Relaxed structures from a DFT study of the reaction O-H* + B(NMe2)3 → O-B(NMe2)2* + HNMe2 (first ligand exchange) on α-cristobalite SiO2(101) with 4.9 single silanols per nm²

They can include metastable forms, forms that only their symmetry keeps from distorting, and reference structures, such as a clean host or a free molecule. Many lattices were held, and may come from another functional. Learned potentials proposed many of the starting structures, and made any amorphous part.

A slab (1 B, 6 C, 34 H, 3 N, 64 O and 32 Si atoms), relaxed in r2SCAN+rVV10 with the first 40 atoms held:
140
Lattice="12.8567 0 0 -2.0524 12.6918 0 0 0 25" pbc="T T F"
H 7.08 2.814 6
H 3.353 5.987 6
H -0.375 9.16 6
H 8.755 12.333 6
H 1.73 0.184 6.474
H 10.859 3.357 6.474
H 7.132 6.53 6.474
H 3.405 9.703 6.474
O 5.86 1.102 7.332
O 2.133 4.275 7.332
O 11.262 7.448 7.332
O 7.535 10.621 7.332
Si 6.589 2.542 7.355
Si 2.862 5.715 7.355
Si -0.866 8.888 7.355
Si 8.264 12.061 7.355
Si 2.254 0.294 7.843
O 9.266 0.518 7.774
Si 11.383 3.467 7.843
O 5.539 3.691 7.774
Si 7.656 6.64 7.843
O 1.812 6.864 7.774
Si 3.929 9.813 7.843
O 10.942 10.037 7.774
O 0 2.816 7.898
O 9.129 5.989 7.898
O 5.402 9.162 7.898
O 1.675 12.335 7.898
Si 5.232 0.017 8.345
O 2.383 1.84 8.29
Si 1.505 3.19 8.345
O 11.512 5.013 8.29
Si 10.634 6.363 8.345
O 7.785 8.186 8.29
Si 6.907 9.536 8.345
O 4.058 11.358 8.29
O 7.806 2.577 8.414
O 4.078 5.75 8.414
O 0.351 8.923 8.414
O 9.48 12.096 8.414
Si 9.106 1.719 8.854
O 10.409 2.674 8.868
Si 5.377 4.894 8.859
O 6.683 5.846 8.868
Si 1.647 8.065 8.852
O 2.955 9.016 8.869
Si 10.781 11.24 8.851
O -0.772 12.195 8.867
O 5.269 0.647 9.83
O 1.539 3.825 9.827
O 10.625 6.999 9.832
O 6.961 10.153 9.828
O 1.403 7.5 10.345
O 8.911 1.142 10.353
O 5.172 4.35 10.369
O 10.592 10.674 10.351
O 0.04 2.168 11.211
O 5.466 8.501 11.247
O 1.758 11.647 11.215
Si 4.6 0.371 11.267
Si 0.853 3.571 11.26
O 9.196 5.34 11.281
Si 9.975 6.764 11.29
Si 6.271 9.909 11.259
O 5.246 11.132 11.519
O 3.579 1.576 11.605
O -0.154 4.782 11.597
O 8.966 7.972 11.658
Si 9.367 1.343 11.894
Si 5.632 4.539 11.914
Si 1.912 7.674 11.872
Si 11.067 10.894 11.883
O 3.382 7.039 12.026
O 7.103 3.921 12.141
O -0.323 10.269 12.131
O 10.847 0.747 12.151
O 9.463 2.904 12.291
O 2.048 9.234 12.286
O -1.663 12.462 12.26
O 5.742 0.357 12.415
Si 12.394 1.137 12.362
O 2 3.543 12.403
Si 8.647 4.298 12.404
O 5.734 6.091 12.357
O 11.158 6.771 12.393
Si 4.9 7.473 12.376
O 7.406 9.928 12.408
Si 1.228 10.623 12.363
Si 3.336 2.697 12.75
Si 5.03 12.185 12.73
O 8.325 0.529 12.833
O 4.583 3.72 12.842
Si -0.39 5.896 12.753
O 0.884 6.891 12.846
Si 8.76 9.118 12.796
O 10.007 10.145 12.836
O -0.234 1.841 13.82
O 5.074 8.143 13.845
O 1.463 11.332 13.819
O 8.817 4.95 13.88
H 4.939 9.1 13.93
O 4.775 11.263 14.04
H 0.678 1.816 14.146
H 3.287 1.019 14.219
O 3.029 1.95 14.169
H -0.466 4.226 14.235
O -0.721 5.155 14.164
H 9.717 5.151 14.172
H 2.368 11.248 14.153
O 8.642 8.5 14.286
H 7.943 7.856 14.436
H 8.216 12.355 14.501
H 7.706 2.393 14.69
H 6.052 2.92 15.032
H 4.988 11.523 14.99
H 10.072 2.079 15.104
H 7.127 11.184 15.238
C 7.756 12.049 15.448
C 7.022 2.683 15.488
N 9.049 0.456 16.018
H 7.404 3.603 15.951
C 9.846 1.665 16.098
H 8.567 11.727 16.118
H 3.056 12.397 16.192
B 7.68 0.418 16.414
N 6.872 1.598 16.438
H 3.29 10.639 16.365
H 10.808 1.447 16.579
H 9.33 2.425 16.684
N 5.009 11.804 16.686
C 3.566 11.623 16.769
H 5.619 9.782 16.893
H 4.878 2.005 17.037
C 5.713 10.749 17.406
C 5.887 1.884 17.458
H 6.769 10.99 17.504
H 3.197 11.662 17.802
H 6.137 2.821 17.976
H 5.862 1.093 18.208
H 5.294 10.631 18.415

A slab (1 B, 6 C, 34 H, 3 N, 64 O and 32 Si atoms), relaxed in r2SCAN+rVV10 with the first 40 atoms held:
140
Lattice="12.8567 0 0 -2.0524 12.6918 0 0 0 25" pbc="T T F"
H 7.08 2.814 6
H 3.353 5.987 6
H -0.375 9.16 6
H 8.755 12.333 6
H 1.73 0.184 6.474
H 10.859 3.357 6.474
H 7.132 6.53 6.474
H 3.405 9.703 6.474
O 5.86 1.102 7.332
O 2.133 4.275 7.332
O 11.262 7.448 7.332
O 7.535 10.621 7.332
Si 6.589 2.542 7.355
Si 2.862 5.715 7.355
Si -0.866 8.888 7.355
Si 8.264 12.061 7.355
Si 2.254 0.294 7.843
O 9.266 0.518 7.774
Si 11.383 3.467 7.843
O 5.539 3.691 7.774
Si 7.656 6.64 7.843
O 1.812 6.864 7.774
Si 3.929 9.813 7.843
O 10.942 10.037 7.774
O 0 2.816 7.898
O 9.129 5.989 7.898
O 5.402 9.162 7.898
O 1.675 12.335 7.898
Si 5.232 0.017 8.345
O 2.383 1.84 8.29
Si 1.505 3.19 8.345
O 11.512 5.013 8.29
Si 10.634 6.363 8.345
O 7.785 8.186 8.29
Si 6.907 9.536 8.345
O 4.058 11.358 8.29
O 7.806 2.577 8.414
O 4.078 5.75 8.414
O 0.351 8.923 8.414
O 9.48 12.096 8.414
Si 1.645 8.063 8.848
Si 9.108 1.72 8.852
O 10.41 2.677 8.866
Si 5.378 4.895 8.857
O 6.683 5.847 8.867
O 2.953 9.015 8.87
Si 10.781 11.239 8.851
O -0.772 12.194 8.867
O 5.253 0.636 9.84
O 1.543 3.837 9.818
O 10.675 6.995 9.826
O 6.907 10.169 9.834
O 8.93 1.146 10.349
O 1.394 7.466 10.326
O 10.586 10.66 10.345
O 5.185 4.351 10.369
O 0.128 2.107 11.2
O 9.247 5.291 11.228
O 5.496 8.455 11.237
O 1.798 11.61 11.244
Si 4.621 0.345 11.295
Si 0.879 3.541 11.251
Si 10.021 6.715 11.27
Si 6.29 9.87 11.294
O -0.168 4.715 11.604
O 8.993 7.904 11.618
O 3.596 1.536 11.68
O 5.261 11.033 11.739
Si 1.93 7.614 11.843
Si 9.421 1.337 11.881
Si 5.671 4.521 11.907
Si 11.091 10.841 11.874
O 3.402 6.97 11.964
O 10.901 0.732 12.109
O 7.148 3.909 12.11
O -0.299 10.196 12.073
O 9.524 2.896 12.293
O 2.079 9.171 12.256
O -1.632 12.4 12.277
O 5.779 0.328 12.423
Si 12.451 1.092 12.354
O 2.044 3.567 12.369
Si 8.694 4.277 12.372
O 5.764 6.067 12.378
O 11.183 6.726 12.394
Si 4.902 7.432 12.351
O 7.468 9.844 12.396
Si 1.245 10.555 12.35
O 8.383 0.539 12.817
Si 3.356 2.714 12.769
O 4.643 3.689 12.84
Si -0.37 5.842 12.752
O 0.916 6.823 12.826
Si 8.813 9.025 12.777
O 10.046 10.069 12.828
Si 5.076 12.212 12.847
O -0.184 1.808 13.806
O 8.867 4.98 13.833
O 4.989 8.134 13.82
H 4.931 9.098 13.84
O 1.423 11.189 13.84
H 2.337 11.362 14.101
H 0.721 1.761 14.151
O 2.955 2.107 14.226
H 9.774 5.041 14.166
O -0.702 5.115 14.171
O 8.69 8.337 14.236
H -0.418 4.196 14.26
H 8.404 7.417 14.258
O 4.855 11.561 14.302
H 6.187 1.909 14.465
H 3.547 1.467 14.64
H 7.144 10.634 14.648
H 8.33 11.935 14.57
H 7.799 1.931 15.187
C 7.637 11.404 15.243
H 3.398 9.788 15.317
C 6.738 1.837 15.42
H 4.481 0.156 15.465
B 5.22 12.115 15.651
N 6.667 12.288 15.839
H 6.44 2.699 16.03
H 8.255 10.899 16.005
N 6.473 0.592 16.135
H 9.968 1.269 16.182
H 5.577 10.097 16.266
C 5.06 0.458 16.365
C 3.571 9.904 16.385
N 4.813 10.684 16.604
C 9.324 0.558 16.726
H 4.645 1.412 16.713
H 3.661 8.913 16.837
H 2.723 10.421 16.829
H 2.778 12.411 17.136
H 8.556 1.122 17.256
H 9.969 0.065 17.474
C 5.062 10.913 18.04
H 6.036 11.386 18.152
H 4.298 11.584 18.431
H 5.036 9.97 18.593

A slab (1 B, 6 C, 34 H, 3 N, 64 O and 32 Si atoms), relaxed in r2SCAN+rVV10 with the first 40 atoms held:
140
Lattice="12.8567 0 0 -2.0524 12.6918 0 0 0 25" pbc="T T F"
H 7.08 2.814 6
H 3.353 5.987 6
H -0.375 9.16 6
H 8.755 12.333 6
H 1.73 0.184 6.474
H 10.859 3.357 6.474
H 7.132 6.53 6.474
H 3.405 9.703 6.474
O 5.86 1.102 7.332
O 2.133 4.275 7.332
O 11.262 7.448 7.332
O 7.535 10.621 7.332
Si 6.589 2.542 7.355
Si 2.862 5.715 7.355
Si -0.866 8.888 7.355
Si 8.264 12.061 7.355
Si 2.254 0.295 7.843
O 9.267 0.518 7.774
Si 11.383 3.467 7.843
O 5.539 3.691 7.774
Si 7.656 6.64 7.843
O 1.812 6.864 7.774
Si 3.929 9.813 7.843
O 10.941 10.037 7.774
O 0 2.816 7.898
O 9.129 5.989 7.898
O 5.402 9.162 7.898
O 1.675 12.335 7.898
Si 5.232 0.017 8.345
O 2.383 1.84 8.29
Si 1.505 3.19 8.345
O 11.512 5.013 8.29
Si 10.634 6.363 8.345
O 7.785 8.186 8.29
Si 6.907 9.536 8.345
O 4.058 11.358 8.29
O 7.806 2.577 8.414
O 4.078 5.75 8.414
O 0.351 8.923 8.414
O 9.481 12.096 8.414
Si 9.106 1.72 8.852
O 10.408 2.676 8.864
Si 5.378 4.891 8.852
O 6.679 5.849 8.864
Si 1.65 8.064 8.854
O 2.953 9.019 8.866
Si 10.782 11.238 8.854
O -0.774 12.196 8.865
O 5.254 0.669 9.817
O 1.53 3.835 9.823
O 10.652 7.019 9.818
O 6.903 10.162 9.832
O 5.193 4.296 10.342
O 1.442 7.484 10.347
O 8.919 1.154 10.354
O 10.603 10.672 10.359
O 0.041 2.193 11.227
O 9.151 5.39 11.218
O 1.741 11.701 11.231
Si 4.576 0.43 11.255
Si 0.843 3.601 11.258
Si 9.96 6.796 11.253
O 5.433 8.573 11.333
Si 6.234 9.979 11.289
O 3.546 1.637 11.57
O -0.171 4.816 11.578
O 8.964 8.02 11.586
O 5.245 11.222 11.58
Si 9.376 1.398 11.888
Si 5.647 4.54 11.878
Si 1.914 7.697 11.884
Si 11.065 10.901 11.897
O 3.376 7.068 12.125
O 10.843 0.784 12.167
O 9.506 2.972 12.237
O 7.119 3.94 12.164
O 5.763 6.111 12.209
O 2.04 9.266 12.243
O -0.32 10.305 12.171
O -1.686 12.472 12.259
O 5.726 0.472 12.388
Si 12.394 1.158 12.376
O 1.991 3.605 12.401
Si 8.664 4.345 12.365
O 11.116 6.79 12.387
Si 4.912 7.472 12.411
O 7.417 10.011 12.395
Si 1.239 10.659 12.376
Si 3.325 2.748 12.73
Si -0.417 5.928 12.734
Si 8.729 9.134 12.744
O 8.312 0.648 12.847
O 4.583 3.761 12.822
O 0.849 6.928 12.834
O 10.005 10.127 12.844
Si 5.007 12.311 12.762
O -0.217 1.85 13.836
O 8.922 5.038 13.82
O 1.518 11.34 13.834
O 5.063 8.026 13.924
O 3.011 1.999 14.147
H 9.839 5.007 14.134
O -0.777 5.183 14.141
H 2.44 11.272 14.134
O 4.699 11.499 14.116
H 3.346 1.098 14.243
H 0.695 1.808 14.162
H 5.948 8.281 14.213
O 8.394 8.406 14.161
H -0.408 4.302 14.282
H 8.714 7.505 14.288
H 8.172 12.52 14.561
H 7.65 2.535 14.654
H 5.984 3.039 14.966
H 4.97 11.744 15.038
H 10.063 2.251 15.071
C 6.961 2.859 15.434
H 7.089 11.385 15.368
C 7.725 12.256 15.528
H 7.316 3.819 15.834
N 9.024 0.686 16.058
C 9.818 1.898 16.084
H 8.546 11.963 16.198
H 3.052 12.602 16.272
B 7.658 0.656 16.474
N 6.847 1.835 16.453
H 3.308 10.86 16.515
H 10.772 1.717 16.598
H 9.287 2.69 16.612
N 5.002 12.063 16.824
C 3.562 11.86 16.888
H 4.844 2.22 17.045
H 5.634 10.061 17.124
C 5.861 2.156 17.461
C 5.715 11.05 17.592
H 6.767 11.31 17.684
H 6.085 3.131 17.918
H 3.175 11.935 17.913
H 5.866 1.411 18.257
H 5.293 10.973 18.604

A slab (1 B, 6 C, 34 H, 3 N, 64 O and 32 Si atoms), relaxed in r2SCAN+rVV10 with the first 40 atoms held:
140
Lattice="12.8567 0 0 -2.0524 12.6918 0 0 0 25" pbc="T T F"
H 7.08 2.814 6
H 3.353 5.987 6
H -0.375 9.16 6
H 8.755 12.333 6
H 1.73 0.184 6.474
H 10.859 3.357 6.474
H 7.132 6.53 6.474
H 3.405 9.703 6.474
O 5.86 1.102 7.332
O 2.133 4.275 7.332
O 11.262 7.448 7.332
O 7.535 10.621 7.332
Si 6.589 2.542 7.355
Si 2.862 5.715 7.355
Si -0.866 8.888 7.355
Si 8.264 12.061 7.355
Si 2.254 0.295 7.843
O 9.267 0.518 7.774
Si 11.383 3.467 7.843
O 5.539 3.691 7.774
Si 7.656 6.64 7.843
O 1.812 6.864 7.774
Si 3.929 9.813 7.843
O 10.941 10.037 7.774
O 0 2.816 7.898
O 9.129 5.989 7.898
O 5.402 9.162 7.898
O 1.675 12.335 7.898
Si 5.232 0.017 8.345
O 2.383 1.84 8.29
Si 1.505 3.19 8.345
O 11.512 5.013 8.29
Si 10.634 6.363 8.345
O 7.785 8.186 8.29
Si 6.907 9.536 8.345
O 4.058 11.358 8.29
O 7.806 2.577 8.414
O 4.078 5.75 8.414
O 0.351 8.923 8.414
O 9.481 12.096 8.414
Si 1.646 8.065 8.849
Si 9.105 1.718 8.857
O 10.409 2.672 8.865
Si 5.377 4.894 8.855
O 6.683 5.844 8.866
O 2.955 9.014 8.868
Si 10.782 11.239 8.852
O -0.773 12.195 8.865
O 5.269 0.658 9.823
O 1.54 3.829 9.824
O 10.656 6.994 9.829
O 6.95 10.153 9.834
O 1.385 7.499 10.339
O 8.907 1.155 10.361
O 5.167 4.342 10.362
O 10.597 10.671 10.353
O 0.077 2.142 11.207
O 9.227 5.304 11.245
O 5.513 8.459 11.231
O 1.795 11.624 11.195
Si 4.607 0.364 11.259
Si 0.867 3.557 11.257
Si 10 6.732 11.275
Si 6.299 9.876 11.282
O 3.563 1.548 11.606
O -0.154 4.757 11.603
O 8.978 7.928 11.628
O 5.267 11.078 11.605
Si 9.376 1.338 11.903
Si 5.637 4.518 11.902
Si 1.916 7.664 11.857
Si 11.077 10.876 11.887
O 3.386 7.018 11.968
O 10.86 0.746 12.13
O 7.118 3.92 12.111
O -0.303 10.269 12.12
O 9.474 2.897 12.32
O 2.053 9.218 12.286
O -1.666 12.441 12.28
O 5.764 0.377 12.39
Si 12.406 1.125 12.362
O 2.025 3.556 12.389
Si 8.66 4.29 12.382
O 5.722 6.064 12.368
O 11.169 6.743 12.395
Si 4.895 7.461 12.353
O 7.449 9.891 12.418
Si 1.25 10.618 12.353
Si 3.338 2.678 12.745
O 8.342 0.516 12.842
O 4.61 3.674 12.832
Si -0.375 5.874 12.755
O 0.9 6.871 12.842
Si 8.79 9.055 12.787
O 10.031 10.092 12.83
Si 5.029 12.195 12.753
O 5.006 8.265 13.749
O -0.228 1.852 13.81
O 8.824 5.009 13.84
O 1.486 11.351 13.795
H 2.394 11.298 14.133
H 0.674 1.798 14.16
O 2.994 1.956 14.166
H -0.444 4.209 14.245
H 9.723 5.036 14.198
O -0.687 5.142 14.177
H 8.478 7.409 14.25
O 8.662 8.356 14.242
H 4.96 10.529 14.24
O 4.68 11.454 14.163
H 3.296 1.044 14.269
H 4.066 5.57 14.498
H 4.799 7.803 14.616
H 2.648 6.554 14.913
C 3.508 6.025 15.324
H 6.232 5.993 15.688
H 6.343 8.735 15.746
H 1.035 9.597 15.92
H 3.146 5.198 15.951
N 4.373 6.943 16.059
H 6.259 10.416 16.276
H 0.806 7.097 16.365
H 2.551 10.392 16.376
C 5.579 6.266 16.528
C 6.128 9.374 16.6
B 3.863 8.155 16.703
C 1.819 9.646 16.688
N 2.454 8.354 16.846
H 5.319 5.339 17.056
N 4.785 9.173 17.11
H 6.135 6.903 17.213
C 1.507 7.311 17.184
H 2.024 6.389 17.446
H 6.89 9.183 17.37
H 1.346 9.996 17.618
H 4.421 11.146 17.8
H 0.911 7.613 18.056
C 4.474 10.112 18.17
H 3.525 9.859 18.64
H 5.256 10.082 18.942

A slab (1 B, 6 C, 34 H, 3 N, 64 O and 32 Si atoms), relaxed in r2SCAN+rVV10 with the first 40 atoms held:
140
Lattice="12.8567 0 0 -2.0524 12.6918 0 0 0 25" pbc="T T F"
H 7.08 2.814 6
H 3.353 5.987 6
H -0.375 9.16 6
H 8.755 12.333 6
H 1.73 0.184 6.474
H 10.859 3.357 6.474
H 7.132 6.53 6.474
H 3.405 9.703 6.474
O 5.86 1.102 7.332
O 2.133 4.275 7.332
O 11.262 7.448 7.332
O 7.535 10.621 7.332
Si 6.589 2.542 7.355
Si 2.862 5.715 7.355
Si -0.866 8.888 7.355
Si 8.264 12.061 7.355
Si 2.254 0.295 7.843
O 9.267 0.518 7.774
Si 11.383 3.467 7.843
O 5.539 3.691 7.774
Si 7.656 6.64 7.843
O 1.812 6.864 7.774
Si 3.929 9.813 7.843
O 10.941 10.037 7.774
O 0 2.816 7.898
O 9.129 5.989 7.898
O 5.402 9.162 7.898
O 1.675 12.335 7.898
Si 5.232 0.017 8.345
O 2.383 1.84 8.29
Si 1.505 3.19 8.345
O 11.512 5.013 8.29
Si 10.634 6.363 8.345
O 7.785 8.186 8.29
Si 6.907 9.536 8.345
O 4.058 11.358 8.29
O 7.806 2.577 8.414
O 4.078 5.75 8.414
O 0.351 8.923 8.414
O 9.481 12.096 8.414
Si 1.645 8.065 8.849
Si 9.105 1.719 8.857
O 10.409 2.673 8.866
Si 5.377 4.894 8.855
O 6.683 5.845 8.867
O 2.955 9.013 8.868
Si 10.782 11.239 8.853
O -0.773 12.196 8.865
O 5.266 0.656 9.825
O 1.541 3.829 9.824
O 10.655 6.994 9.829
O 6.952 10.154 9.834
O 1.382 7.497 10.337
O 8.91 1.156 10.362
O 5.169 4.342 10.362
O 10.599 10.674 10.355
O 0.078 2.141 11.206
O 9.224 5.307 11.246
O 5.509 8.462 11.231
O 1.79 11.625 11.203
Si 4.604 0.364 11.261
Si 0.865 3.557 11.257
Si 9.999 6.733 11.275
Si 6.297 9.878 11.281
O 3.562 1.549 11.61
O -0.159 4.755 11.601
O 8.977 7.931 11.628
O 5.267 11.082 11.604
Si 9.376 1.339 11.905
Si 5.636 4.521 11.903
Si 1.912 7.661 11.855
Si 11.076 10.878 11.89
O 3.383 7.016 11.965
O 10.86 0.748 12.135
O 7.117 3.923 12.119
O -0.305 10.27 12.129
O 9.473 2.899 12.321
O 2.05 9.214 12.286
O -1.666 12.443 12.285
O 5.762 0.38 12.391
Si 12.407 1.127 12.365
O 2.022 3.558 12.39
Si 8.66 4.293 12.385
O 5.721 6.068 12.366
O 11.167 6.745 12.395
Si 4.892 7.463 12.351
O 7.445 9.891 12.419
Si 1.249 10.615 12.36
Si 3.337 2.682 12.746
O 8.342 0.518 12.843
O 4.609 3.678 12.833
Si -0.378 5.872 12.754
O 0.899 6.866 12.841
Si 8.789 9.057 12.786
O 10.028 10.096 12.831
Si 5.027 12.198 12.752
O 4.999 8.262 13.749
O -0.225 1.856 13.812
O 8.83 5.01 13.843
O 1.494 11.339 13.804
H 2.404 11.287 14.137
H 0.68 1.807 14.155
O 2.991 1.963 14.168
H -0.445 4.208 14.244
H 9.729 5.034 14.198
O -0.693 5.14 14.174
H 8.485 7.41 14.249
O 8.661 8.358 14.241
H 4.967 10.532 14.241
O 4.676 11.454 14.16
H 3.304 1.056 14.279
H 4.02 5.581 14.441
H 4.789 7.791 14.611
H 2.611 6.557 14.9
C 3.474 6.015 15.286
H 6.188 5.929 15.64
H 6.333 8.698 15.738
H 3.119 5.172 15.895
N 4.351 6.91 16.034
H 1.041 9.617 15.974
H 6.268 10.365 16.313
H 0.777 7.117 16.355
H 2.574 10.378 16.433
C 5.55 6.212 16.489
C 6.132 9.315 16.61
B 3.857 8.115 16.703
C 1.834 9.634 16.734
N 2.451 8.33 16.854
H 5.28 5.29 17.02
N 4.793 9.111 17.129
H 6.126 6.84 17.167
C 1.491 7.294 17.172
H 1.996 6.356 17.398
H 6.899 9.097 17.367
H 1.377 9.967 17.679
H 4.459 11.067 17.884
H 0.909 7.578 18.059
C 4.502 10.021 18.22
H 3.553 9.765 18.689
H 5.288 9.956 18.985

A slab (1 B, 6 C, 34 H, 3 N, 64 O and 32 Si atoms), relaxed in r2SCAN+rVV10 with the first 40 atoms held:
140
Lattice="12.8567 0 0 -2.0524 12.6918 0 0 0 25" pbc="T T F"
H 7.08 2.814 6
H 3.353 5.987 6
H -0.375 9.16 6
H 8.755 12.333 6
H 1.73 0.184 6.474
H 10.859 3.357 6.474
H 7.132 6.53 6.474
H 3.405 9.703 6.474
O 5.86 1.102 7.332
O 2.133 4.275 7.332
O 11.262 7.448 7.332
O 7.535 10.621 7.332
Si 6.589 2.542 7.355
Si 2.862 5.715 7.355
Si -0.866 8.888 7.355
Si 8.264 12.061 7.355
Si 2.254 0.294 7.843
O 9.266 0.518 7.774
Si 11.383 3.467 7.843
O 5.539 3.691 7.774
Si 7.656 6.64 7.843
O 1.812 6.864 7.774
Si 3.929 9.813 7.843
O 10.942 10.037 7.774
O 0 2.816 7.898
O 9.129 5.989 7.898
O 5.402 9.162 7.898
O 1.675 12.335 7.898
Si 5.232 0.017 8.345
O 2.383 1.84 8.29
Si 1.505 3.19 8.345
O 11.512 5.013 8.29
Si 10.634 6.363 8.345
O 7.785 8.186 8.29
Si 6.907 9.536 8.345
O 4.058 11.358 8.29
O 7.806 2.577 8.414
O 4.078 5.75 8.414
O 0.351 8.923 8.414
O 9.48 12.096 8.414
Si 10.774 11.239 8.85
Si 9.107 1.72 8.853
O 10.409 2.676 8.865
Si 5.378 4.892 8.857
O 6.681 5.847 8.867
Si 1.65 8.067 8.855
O 2.957 9.018 8.868
O -0.772 12.186 8.869
O 5.277 0.634 9.835
O 1.543 3.831 9.823
O 10.67 7.002 9.825
O 6.929 10.168 9.829
O 10.512 10.673 10.339
O 8.925 1.153 10.354
O 5.181 4.329 10.362
O 1.444 7.513 10.361
O 0.118 2.107 11.198
O 9.202 5.32 11.209
O 5.497 8.483 11.246
O 1.781 11.637 11.234
Si 4.624 0.36 11.283
Si 0.879 3.539 11.259
Si 9.995 6.732 11.258
Si 6.272 9.909 11.276
O 3.595 1.565 11.605
O -0.164 4.724 11.605
O 8.976 7.933 11.605
O 5.251 11.107 11.627
Si 9.402 1.361 11.889
Si 5.649 4.513 11.904
Si 1.911 7.692 11.902
Si 11.043 10.838 11.857
O -0.344 10.19 11.967
O 10.878 0.753 12.129
O 7.131 3.92 12.136
O 3.392 7.096 12.121
O 9.516 2.926 12.28
O 5.749 6.074 12.318
O -1.674 12.392 12.286
O 5.772 0.372 12.421
Si 12.432 1.1 12.356
O 2.035 3.553 12.39
Si 8.678 4.301 12.365
O 11.152 6.728 12.391
Si 4.935 7.466 12.385
O 1.994 9.24 12.363
O 7.44 9.92 12.396
Si 1.165 10.635 12.352
Si -0.389 5.853 12.744
O 8.354 0.58 12.831
Si 3.353 2.681 12.753
O 4.613 3.696 12.844
O 0.882 6.849 12.831
Si 8.753 9.051 12.757
O 10.028 10.047 12.844
Si 5.064 12.232 12.787
O -0.184 1.83 13.799
O 8.903 5.025 13.814
O 5.108 8.181 13.843
O 1.275 11.43 13.753
H 0.725 1.779 14.132
H 3.292 1.018 14.247
O 3.004 1.94 14.163
H 9.807 4.972 14.159
O -0.732 5.131 14.166
H 6.011 8.214 14.191
O 8.439 8.321 14.179
O 4.942 11.532 14.242
H -0.424 4.222 14.273
H 8.694 7.392 14.255
H 4.758 10.586 14.252
H 0.327 8.72 14.481
H 1.079 10.955 14.616
H -1.082 9.709 14.915
C -0.222 9.171 15.315
H 2.495 9.097 15.673
H 2.632 11.855 15.743
H 12.237 0.041 15.917
H -0.584 8.342 15.938
N 0.654 10.078 16.05
H 4.612 0.845 16.274
H 0.898 0.836 16.367
H 9.941 10.251 16.382
C 1.853 9.388 16.515
C 2.423 12.495 16.598
C 0.165 0.094 16.684
B 0.152 11.289 16.704
N -1.256 11.495 16.852
H 1.583 8.47 17.055
N 1.08 12.3 17.111
H 2.425 10.023 17.19
C 10.653 10.456 17.195
H 11.168 9.529 17.445
H 3.185 12.298 17.366
H 12.549 0.451 17.612
H 2.779 1.585 17.796
H 10.068 10.755 18.076
C 2.826 0.551 18.169
H 1.875 0.305 18.638
H 3.608 0.521 18.941

A slab (16 H, 64 O and 32 Si atoms), relaxed in r2SCAN+rVV10 with the first 40 atoms held:
112
Lattice="12.8567 0 0 -2.0524 12.6918 0 0 0 25" pbc="T T F"
H 7.08 2.814 6
H 3.353 5.987 6
H -0.375 9.16 6
H 8.755 12.333 6
H 1.73 0.184 6.474
H 10.859 3.357 6.474
H 7.132 6.53 6.474
H 3.405 9.703 6.474
O 5.86 1.102 7.332
O 2.133 4.275 7.332
O 11.262 7.448 7.332
O 7.535 10.621 7.332
Si 6.589 2.542 7.355
Si 2.862 5.715 7.355
Si -0.866 8.888 7.355
Si 8.264 12.061 7.355
Si 2.254 0.294 7.843
O 9.266 0.518 7.774
Si 11.383 3.467 7.843
O 5.539 3.691 7.774
Si 7.656 6.64 7.843
O 1.812 6.864 7.774
Si 3.929 9.813 7.843
O 10.942 10.037 7.774
O 0 2.816 7.898
O 9.129 5.989 7.898
O 5.402 9.162 7.898
O 1.675 12.335 7.898
Si 5.232 0.017 8.345
O 2.383 1.84 8.29
Si 1.505 3.19 8.345
O 11.512 5.013 8.29
Si 10.634 6.363 8.345
O 7.785 8.186 8.29
Si 6.907 9.536 8.345
O 4.058 11.358 8.29
O 7.806 2.577 8.414
O 4.078 5.75 8.414
O 0.351 8.923 8.414
O 9.48 12.096 8.414
Si 10.781 11.239 8.849
Si 9.107 1.72 8.851
O 10.409 2.675 8.866
Si 5.377 4.892 8.857
O 6.681 5.847 8.867
Si 1.648 8.066 8.851
O 2.956 9.016 8.868
O -0.772 12.194 8.866
O 5.274 0.64 9.834
O 1.543 3.84 9.819
O 10.638 7.004 9.826
O 6.936 10.152 9.837
O 8.925 1.137 10.349
O 1.408 7.51 10.349
O 10.585 10.668 10.345
O 5.175 4.326 10.357
O 0.092 2.154 11.205
O 1.786 11.623 11.223
Si 4.609 0.357 11.271
Si 0.874 3.572 11.257
O 9.199 5.351 11.268
Si 9.989 6.766 11.283
O 5.48 8.493 11.278
Si 6.288 9.897 11.288
O 3.579 1.551 11.615
O -0.149 4.769 11.603
O 8.983 7.977 11.642
O 5.265 11.111 11.613
Si 9.424 1.364 11.874
Si 5.657 4.5 11.896
Si 1.926 7.662 11.874
Si 11.085 10.878 11.87
O 3.396 7.021 12.01
O 10.892 0.744 12.123
O 7.133 3.887 12.102
O -0.306 10.234 12.082
O 9.528 2.926 12.248
O -1.624 12.444 12.246
O 5.758 6.056 12.326
O 2.071 9.218 12.315
O 5.759 0.351 12.415
Si 12.441 1.123 12.355
O 2.038 3.567 12.38
Si 8.669 4.292 12.382
O 11.173 6.771 12.383
Si 4.917 7.43 12.374
O 7.434 9.917 12.425
Si 1.234 10.601 12.361
Si 3.346 2.69 12.747
Si 5.075 12.248 12.747
O 8.376 0.575 12.831
O 4.622 3.678 12.834
Si -0.383 5.889 12.754
O 0.899 6.874 12.843
Si 8.791 9.103 12.8
O 10.034 10.134 12.836
O -0.194 1.824 13.812
O 1.409 11.325 13.817
O 8.813 4.929 13.866
O 5.097 8.041 13.868
H 4.893 8.971 14.014
H 0.712 1.789 14.155
O 2.987 1.966 14.163
H 9.708 5.09 14.194
O -0.731 5.165 14.167
O 4.854 11.501 14.188
H 3.299 1.06 14.276
H -0.431 4.255 14.285
O 8.693 8.46 14.278
H 2.249 11.18 14.266
H 8.043 7.765 14.421
H 5.514 11.658 14.868
